HSE06 gives Ba4Zr3TiO12 in I4mm a high-frequency dielectric constant ε_∞ of 4.47, a refractive index (RI) of 2.11, a birefringence magnitude of 0.008, a below-gap reflectance of 0.128 and an electronic contribution to the polarizability of 36.7 Å³ per formula unit.
HSE06 gives PbCaF6 in #225 a high-frequency dielectric constant ε_∞ of 1.91, a refractive index (RI) of 1.38, a birefringence magnitude of 0.000, a below-gap reflectance of 0.026 and an electronic contribution to the polarizability of 8.89 Å³ per formula unit.
r2SCAN gives BeAg2SiS4 in #82 a high-frequency dielectric constant ε_∞ of 5.86, an ionic contribution to the dielectric constant of 2.55, a refractive index (RI) of 2.42, a birefringence magnitude of 0.101, a below-gap reflectance of 0.172 and an electronic contribution to the polarizability of 22.6 Å³ per formula unit.
HSE06 gives CeSc3B4O12 in #155 a high-frequency dielectric constant ε_∞ of 3.31, a refractive index (RI) of 1.82, a birefringence magnitude of 0.081, a below-gap reflectance of 0.084 and an electronic contribution to the polarizability of 23.0 Å³ per formula unit.
r2SCAN and r2SCAN+rVV10 gives 1T-TiS2 a high-frequency dielectric constant ε_∞ of 16.1, an ionic contribution to the dielectric constant of 91.1, a refractive index (RI) of 4.01, a birefringence magnitude of 1.692, a below-gap reflectance of 0.361 and an electronic contribution to the polarizability of 11.5 Å³ per formula unit. Experimentally, it has an electronic permittivity of 13.7 (in the basal plane, infrared reflectivity) and a refractive index of 3.79 (at 589 nm, only one index listed).
r2SCAN predicts that MgNa4Si2Se6 in #5 has a high-frequency dielectric constant ε_∞ of 4.70, an ionic contribution to the dielectric constant of 5.01, a refractive index (RI) of 2.17, a birefringence magnitude of 0.128, a below-gap reflectance of 0.136 and an electronic contribution to the polarizability of 40.4 Å³ per formula unit.
r2SCAN and HSE06 gives PuNa5O6 in #12 a high-frequency dielectric constant ε_∞ of 3.10, an ionic contribution to the dielectric constant of 8.25, a refractive index (RI) of 1.76, a birefringence magnitude of 0.027, a below-gap reflectance of 0.076 and an electronic contribution to the polarizability of 15.0 Å³ per formula unit.
HSE06 predicts that Au2BaF12 in #115 has a high-frequency dielectric constant ε_∞ of 2.37, a refractive index (RI) of 1.54, a birefringence magnitude of 0.012, a below-gap reflectance of 0.045 and an electronic contribution to the polarizability of 18.8 Å³ per formula unit.
r2SCAN predicts that B-type Lu2O3 has a high-frequency dielectric constant ε_∞ of 4.15, an ionic contribution to the dielectric constant of 15.8, a refractive index (RI) of 2.04, a birefringence magnitude of 0.044, a below-gap reflectance of 0.116 and an electronic contribution to the polarizability of 7.85 Å³ per formula unit. In experiments on it, the refractive index is 1.99 (B-type, at 589 nm, only one index listed). In experiments on Lu2O3 (Ia-3), the electronic permittivity is 4.
HSE06 predicts that LuTlTe2 in #166 has a high-frequency dielectric constant ε_∞ of 8.71, a refractive index (RI) of 2.95, a birefringence magnitude of 0.136, a below-gap reflectance of 0.244 and an electronic contribution to the polarizability of 22.7 Å³ per formula unit.
HSE06 gives WCs2S4 in #62 a high-frequency dielectric constant ε_∞ of 3.71, a refractive index (RI) of 1.93, a birefringence magnitude of 0.035, a below-gap reflectance of 0.100 and an electronic contribution to the polarizability of 26.2 Å³ per formula unit.
HSE06 gives YScO3 in R-3 a high-frequency dielectric constant ε_∞ of 3.86, a refractive index (RI) of 1.96, a birefringence magnitude of 0.054, a below-gap reflectance of 0.106 and an electronic contribution to the polarizability of 7.59 Å³ per formula unit.
r2SCAN+rVV10 and HSE06 gives Ni(BrO4)2·6H2O in #147 a high-frequency dielectric constant ε_∞ of 2.54, a refractive index (RI) of 1.59, a birefringence magnitude of 0.002, a below-gap reflectance of 0.053, an electronic contribution to the polarizability of 21.1 Å³ per formula unit and an ω_LO,max of 3675 cm^-1.
HSE06 predicts that Ge2B2O5 in #1 has a high-frequency dielectric constant ε_∞ of 3.54, a refractive index (RI) of 1.88, a birefringence magnitude of 0.043, a below-gap reflectance of 0.094 and an electronic contribution to the polarizability of 12.0 Å³ per formula unit.
r2SCAN and HSE06 predicts that CaGd2O4 in Fd-3m has a high-frequency dielectric constant ε_∞ of 3.42, an ionic contribution to the dielectric constant of 11.0, a refractive index (RI) of 1.85, a birefringence magnitude of 0.000, a below-gap reflectance of 0.089 and an electronic contribution to the polarizability of 12.3 Å³ per formula unit.
r2SCAN and HSE06 predicts that WMnZn2N4 in #121 has a high-frequency dielectric constant ε_∞ of 6.38, an ionic contribution to the dielectric constant of 5.94, a refractive index (RI) of 2.53, a birefringence magnitude of 0.062, a below-gap reflectance of 0.187 and an electronic contribution to the polarizability of 15.2 Å³ per formula unit.
r2SCAN predicts that alpha-Y2Si2O7 has a high-frequency dielectric constant ε_∞ of 3.29, an ionic contribution to the dielectric constant of 9.62, a refractive index (RI) of 1.81, a birefringence magnitude of 0.035, a below-gap reflectance of 0.083 and an electronic contribution to the polarizability of 13.6 Å³ per formula unit. When Y2Si2O7 (phase not stated) is measured, the refractive index is 1.738 (at 589 nm, middle principal value).
r2SCAN predicts that CaMgS2O8 in #164 (remark: has imaginary modes) has a high-frequency dielectric constant ε_∞ of 2.49, a refractive index (RI) of 1.58, a birefringence magnitude of 0.035, a below-gap reflectance of 0.050, an electronic contribution to the polarizability of 11.7 Å³ per formula unit and an ω_LO,max of 1251 cm^-1.
HSE06 gives Mg2CuF6 in #136 a high-frequency dielectric constant ε_∞ of 2.10, a refractive index (RI) of 1.45, a birefringence magnitude of 0.009, a below-gap reflectance of 0.034 and an electronic contribution to the polarizability of 6.30 Å³ per formula unit.
r2SCAN gives InBiO3 in #62 a high-frequency dielectric constant ε_∞ of 5.71, an ionic contribution to the dielectric constant of 56.3, a refractive index (RI) of 2.39, a birefringence magnitude of 0.047, a below-gap reflectance of 0.168 and an electronic contribution to the polarizability of 10.0 Å³ per formula unit.
r2SCAN predicts that Zr3K2OF12 in #166 has a high-frequency dielectric constant ε_∞ of 2.49, an ionic contribution to the dielectric constant of 7.29, a refractive index (RI) of 1.58, a birefringence magnitude of 0.030, a below-gap reflectance of 0.050 and an electronic contribution to the polarizability of 19.5 Å³ per formula unit.
r2SCAN predicts that Sr3P2O2S6 in #164 (remark: has imaginary modes) has a high-frequency dielectric constant ε_∞ of 4.03, a refractive index (RI) of 2.01, a birefringence magnitude of 0.143, a below-gap reflectance of 0.112, an electronic contribution to the polarizability of 35.3 Å³ per formula unit and an ω_LO,max of 1146 cm^-1.
r2SCAN gives AlCaPO in #26 a high-frequency dielectric constant ε_∞ of 4.98, an ionic contribution to the dielectric constant of 4.50, a refractive index (RI) of 2.23, a birefringence magnitude of 0.130, a below-gap reflectance of 0.145 and an electronic contribution to the polarizability of 10.4 Å³ per formula unit.
r2SCAN and r2SCAN+rVV10 predicts that SrLaAgTeSe2 in Cmcm has a high-frequency dielectric constant ε_∞ of 6.50, an ionic contribution to the dielectric constant of 7.86, a refractive index (RI) of 2.55, a birefringence magnitude of 0.172, a below-gap reflectance of 0.191 and an electronic contribution to the polarizability of 27.7 Å³ per formula unit.